First-principles data

Crystal  Case  Functional  Remark  Result
InGaZnO₄ in non-crystalline form  reaction Ga-O + NH3 → Ga-NH2 + H-O of one molecule with one Ga-O bond, 3-bond average, typical sites  rev-vdW-DF2 on r2SCAN+rVV10 geometries  the same calculation in r2SCAN+rVV10 missed its lab check on reaction energies; a learned potential made the glass; the search is unsure in glasses with a metal; at some sites the attacked bond doesn't fully break; at some sites it includes a lasting rearrangement of the glass  overall reaction energy from the free gas molecule and guest-free glass to the product (negative if downhill) 2.03 eV
Mo(OH)Cl₄* + H* -> MoCl₄* + H₂O* step on the Si-terminated Mo₅Si₃(110) slab  -  RPBE//rev-vdW-DF2  this method puts whole depositions too far uphill; a bond is so stretched that an adsorbate may be little more than its pieces  reaction energy with each species adsorbed separately 0.42 eV
α-cristobalite SiO₂ cut along the (101) plane and hydroxylated to 4.9 Q³ Si–OH groups per nm²  etch step (*O)3Si(CH3) + Cl(g) → (*O)3Si(CH2•) + HCl(g) (Cl• taking H), 1.63 nm² supercell  r2SCAN+rVV10  not checked against measurements; the product is barely a minimum; without the halogen atom's spin-orbit coupling  reaction energy ΔEr (free reactants to adsorbed products, desorption excluded) -0.37 eV
reaction Al(Me-amd)I* → AlI* + Me-amd* on Al/Cu-terminated θ-CuAl2(101)  Me-amd: N,N'-dimethylacetamidinate  optB88-vdW//rev-vdW-DF2  this method puts whole depositions too far uphill  reaction energy with each species adsorbed separately 0.34 eV
slab of Si(110) whose top-layer atoms are each capped with one F  etch step (*Si)(*SiF)SiF2 + F(g) → (*Si)SiF3 + *SiF• (F• breaking the Si-Si chain bond; once the site has reacted with 1 F2), 1.25 nm² supercell  RPBE//r2SCAN+rVV10  not checked against measurements  energy of the product state with respect to the non-interacting reactants -3.33 eV
decomposition of chemisorbed or physisorbed CH₃CC to surface-bound CH₂CC and H on Co/Si-terminated CoSi₂(110)  -  rev-vdW-DF2  not checked against measurements  reaction energy with each species adsorbed separately 0.35 eV
reaction BH₃* + I* → BH₂* + HI* on Mo(110) precovered with 6.2 I per nm²  1.12 nm² surface supercell  optB88-vdW//rev-vdW-DF2  not checked against measurements  reaction energy with each species adsorbed separately 1.79 eV
loss of NH₃ from Mo(N(CH₃)₂)4(NH₃)* to give Mo(N(CH₃)₂)4* + NH₃* on Mo/N-terminated β-Mo₂N(001)  -  r2SCAN+rVV10//rev-vdW-DF2  this method puts whole depositions too far uphill; may include the slab's own magnetism; the program warned about an electronic state  reaction energy with each species adsorbed separately -0.92 eV
amorphous Si3N4 with 4.3 NH2 and 4.3 NH per nm²  etch step (*N)SiF3 + HF(g) + HF(g) → *NH + HF(g) + SiF4(g) (HF breaking the last Si-N back bond, with a second HF as the proton's relay; once the site has reacted with 2 HF), at a site where one Si atom starts bonded to F at 1.58, F at 1.58, F at 1.58, N at 1.67 Å, 1.16 nm² cell  r2SCAN+rVV10  not checked against measurements; its edge-sharing tetrahedra may be unusually reactive; one patch of a glass that a learned potential made; one site of one small amorphous model; the surface is metastable, as it has a lower form  ΔE_rxn (separated reactants → separated products) -0.17 eV; energy of the adsorbed products relative to the separated reactants, before desorption -1.24 eV; total desorption energy of both gaseous products 1.07 eV
the reaction CH3CH2OH* → CH3CH2O* + H* on Ru(0001) precovered with 11.8 F per nm²  1.02 nm² cell  optB88-vdW//rev-vdW-DF2  not checked against measurements  reaction energy with each species adsorbed separately 1.09 eV
reaction Hf(N(CH3)2)2CpN* + H* → Hf(N(CH3)2)CpN* + HN(CH3)2* on Hf/N-terminated HfN(100)  -  RPBE//rev-vdW-DF2  this method puts whole depositions too far uphill  reaction energy with each species adsorbed separately 0.11 eV
amorphous HfSiO4  reaction Si-O + CH3OH → Si-OCH3 + H-O of one molecule with one Si-O bond, at one 1.62 Å bond picked as typical, with the attacked Si bonded to 4 O, and the leaving O to 2 Si at an angle of 133° to the bond  PBE0-D3(BJ) on r2SCAN+rVV10 geometries  the same calculation in r2SCAN+rVV10 missed its lab check on reaction energies; a learned potential made the glass; other bonds change too; the search is unsure in glasses with a metal  overall reaction energy from the free gas molecule and guest-free glass to the product (negative if downhill) 0.79 eV
the reaction SiBr2Cl* → SiBrCl* + Br* on Mo/Si-terminated tetragonal MoSi2(110)  -  rev-vdW-DF2  not checked against measurements  reaction energy with each species adsorbed separately -0.04 eV
loss of one H atom from adsorbed AlH₃ to the surface, forming AlH₂* and H*, on Al-terminated Ni₂Al₃(101̄1)  -  optB88-vdW//rev-vdW-DF2  this method puts whole depositions too far uphill  reaction energy with each species adsorbed separately -0.01 eV
CH₃N(C)CHCO* → CH₃N(C)CH* + CO* on Co(0001)  -  rev-vdW-DF2  not checked against measurements  reaction energy with each species adsorbed separately -0.15 eV
amorphous Zn2SiO4  reaction Si-O + H2 → Si-H + H-O of one molecule with one Si-O bond, at one 1.6 Å bond picked as typical, with the attacked Si bonded to 4 O, and the leaving O to 1 Si and 2 Zn at angles of 96° and 149° to the bond  r2SCAN+rVV10  this method missed its lab check on reaction energies; a learned potential made the glass; other bonds change too; the search is unsure in glasses with a metal; reducing the cations instead may be far more favourable; the attacked bond doesn't fully break  overall reaction energy from the free gas molecule and guest-free glass to the product (negative if downhill) 1.08 eV
La₂Si₂O₇ in non-crystalline form  reaction Si-O + H2S → Si-SH + H-O of one molecule with one Si-O bond, breaking one 1.58 Å bond picked to give a low-energy product, where the target Si has 4 bonds to O and the outgoing O has 1 to Si and 2 to La, the breaking one meeting the others at 103° and 147°  PBE0-D3(BJ) on r2SCAN+rVV10 geometries  the same calculation in r2SCAN+rVV10 missed its lab check on reaction energies; a learned potential made the glass; other bonds change too; the search is unsure in glasses with a metal; the molecule falls apart with no barrier; the attacked bond doesn't fully break  overall reaction energy from the free gas molecule and guest-free glass to the product (negative if downhill) 0.41 eV
otherwise H-covered Ge(110)  reaction Si2H5* + H* → SiH2* + SiH4(g) (elimination from an adsorbed fragment; the group's SiH3 leaves with the other site's H) at two bonded surface atoms (Ge-Si2H5 and Ge-H), 1.36 nm² cell  RPBE//r2SCAN+rVV10  not checked against measurements; other bonds change too  ΔE to the non-interacting products (reaction energy) 0.99 eV; energy of reaction to the adsorbed products (desorption not included) 1.09 eV; energy cost of desorbing the gaseous product from the surface -0.10 eV
decomposition of surface-bound H₂O to surface-bound OH and H on Rh(111) with 3.0 coadsorbed PF₃ per nm²  1.01 nm² surface supercell  rev-vdW-DF2  not checked against measurements  reaction energy with each species adsorbed separately 0.05 eV
amorphous SiO_x (x = 1.5) in a supercell of composition Si₄₄O₆₆  reaction Si-Si + HCl → Si-Cl + H-Si of one molecule with one Si-Si bond, scission of a representative 2.31 Å Si–Si bond, attacked end attached to 1 O and 3 Si, leaving end to 3 O and 1 Si at 105°, 111° and 116° relative to the scissile bond  r2SCAN+rVV10  this method missed its lab check on reaction energies; the glass is a bond-switching model  overall reaction energy from the free gas molecule and guest-free glass to the product (negative if downhill) 0.07 eV
a-Si₂N₂O (1.7 NH₂ nm⁻², 3.4 OH nm⁻², 3.4 NH nm⁻²)  etch step (*NH)2(*O)Si(OH) + H2O(g) + H2O(g) → (*NH)(*O)Si(OH)2 + *NH2 + H2O(g) (H2O breaking the Si-N back bond, with a second H2O as the proton's relay), at the Si atom initially bonded to two O (1.62, 1.66 Å) and two N (1.70, 1.73 Å), 1.73 Å bond cleaved, 1.18 nm² surface cell  r2SCAN+rVV10  not checked against measurements; its edge-sharing tetrahedra may be unusually reactive; one patch of a glass that a learned potential made; one site of one small amorphous model; the surface is metastable, as it has a lower form  ΔE (separated reactants → separated products) -0.96 eV; reaction energy ΔEr (free reactants to adsorbed products, desorption excluded) -1.61 eV; energy required to desorb the volatile reaction product 0.66 eV
La₂O₃ in non-crystalline form  reaction La-O + CH3OH → La-OCH3 + H-O of one molecule with one La-O bond, 2-bond average, typical sites  rev-vdW-DF2 on r2SCAN+rVV10 geometries  the same calculation in r2SCAN+rVV10 missed its lab check on reaction energies; a learned potential made the glass; the search is unsure in glasses with a metal; many such bonds gave no path; at some sites the attacked bond doesn't fully break; at some sites the search may have missed a lower form  overall reaction energy from the free gas molecule and guest-free glass to the product (negative if downhill) 0.63 eV
bare W(110) surface  reaction CoCp2 → Co(C5H5)* + C5H5* (dissociative adsorption), surface cell area 1.13 nm²  r2SCAN+rVV10  not checked against measurements  overall reaction energy, from the separated reactants to the product -5.55 eV
decomposition of chemisorbed or physisorbed CH₃CHCHC(CH₃)O to surface-bound CH₃CCHC(CH₃)O and H on Al/Ru-terminated RuAl(110)  -  optB88-vdW//rev-vdW-DF2  not checked against measurements  reaction energy with each species adsorbed separately 0.09 eV